{"formula": "GaN", "case": "P_N–Ca_Ga center, q = 0, S = 1/2, approximately C_3v symmetry", "xc": "r2SCAN on HSE06 geometries", "spin population summed over all Ca atoms [electrons]": 0.08, "spin population summed over all Ga atoms [electrons]": 0.01, "spin population summed over all N atoms [electrons]": 0.31, "spin population summed over all P atoms [electrons]": 0.59}
{"formula": "beta-Ga2O3", "case": "Ti_Ga–Ca_Ga center, net charge +1, electron spin 1/2, host Ga sites with 6 bonds to O averaging 2.00 Å and 6 averaging 2.00 Å, symmetry close to C1", "xc": "PBEsol on HSE06 geometries", "spin population summed over all Ca atoms [electrons]": 0.00, "spin population summed over all Ga atoms [electrons]": -0.01, "spin population summed over all O atoms [electrons]": 1.02, "spin population summed over all Ti atoms [electrons]": 0.00}